DFT results

| crystal | symmetry | case | functional | remark | enthalpy of formation [eV/atom] | experiment |
|---|---|---|---|---|---|---|
| Ni2AuSb | Fm-3m | - | PBEsol | - | -0.06 | - |
| TiNbSiGe | Pmm2 | - | PET-OMAD-S (machine-learned potential) | - | -0.49 | - |
| ZrTiCo2Sb2 | P-4m2 | - | r²SCAN | - | -0.71 | - |
| In2Ga2SSe3 | P3m1 | - | MACE-MPA-0+D3(BJ) (machine-learned potential) | - | -0.55 | - |
| GaAl2P3 | Cc | - | PBEsol | doubtful: it includes the strain energy of another functional's geometry | -0.51 | - |
| CdPbSeTe | R3m | - | MACE-MPA-0 (machine-learned potential) | - | -0.44 | - |
| LaAl2C | P6_222 | - | MACE-MPA-0 (machine-learned potential) | - | -0.02 | - |
| VMoSe2Te2 | P3m1 | - | r2SCAN+rVV10 | doubtful: it includes the strain energy of another functional's geometry | -0.56 | - |
| CdSnP2 | R3m | - | PBEsol | - | -0.01 | CdSnP2 (I-42d): formation enthalpy = -89.8 kJ/mol |
| Ta3WC4 | Pmmm | - | PBEsol | - | -0.47 | - |
| In2YAl3N6 | Cm | - | PBE | doubtful: it includes the strain energy of another functional's geometry | -0.81 | - |
| Hf2WMoN4 | P4mm | - | PBE | - | -0.88 | - |
| Co2NiAl4 | Cm | - | WC | doubtful: it includes the strain energy of another functional's geometry | -0.45 | - |
| Hg4CdSeTe4 | I-4 | - | PBE | - | -0.26 | - |
| ordered Cd0.5Zn0.5S | Pm | - | SevenNet-0 (machine-learned potential) | - | -0.70 | - |
| LiGdMo2O8 | P2/c | - | PBE+U | - | -2.56 | - |
| Ti3Co3GeSi2 | P-6 | - | r²SCAN | doubtful: it includes the strain energy of another functional's geometry | -0.69 | - |
| ordered W0.5Mo0.5S2 | P-6m2 | - | r2SCAN+rVV10 | - | -1.03 | - |
| ordered W0.5Mo0.5Se3 | P2_1 | - | PBEsol | - | -0.05 | - |
| ilmenite-type MnSnO3 | - | - | PBE+U | - | -2.08 | - |
| Sn2Pb3Si3 | P3m1 | - | LDA | - | 0.32 | - |
| Ru2PtNi9 | P4/mmm | - | PBE | - | 0.07 | - |
| ordered Cd0.8Zn0.2O | R-3m | - | PBEsol | - | -1.12 | - |
| tetragonal PbVO3 | - | spins ferromagnetic | PBEsol | - | -1.93 | - |